Formula  Symmetry  Functional  Remark  Highest-frequency Γ mode without LO–TO splitting [1/cm]
FrLuTe2  P63/mmc, #194  r2SCAN  without LO-TO splitting  154
Li2AgAs  P63/mmc  HSEsol  without LO-TO splitting  446